gaseous GaH3(SMe2), name: (dimethyl sulfide)trihydridogallium / binary-encounter-Bethe (BEB) theory on G0W0 levels//ωB97X-D3(BJ) (remark: not checked against measurements) / Maxwellian-averaged ionization rate coefficient at an electron temperature of 2 eV: 4.1e-16 m³/s / Maxwellian-averaged ionization rate coefficient at an electron temperature of 3 eV: 3.3e-15 m³/s / Maxwellian-averaged ionization rate coefficient at an electron temperature of 5 eV: 2.1e-14 m³/s / Maxwellian-averaged ionization rate coefficient at an electron temperature of 10 eV: 1.1e-13 m³/s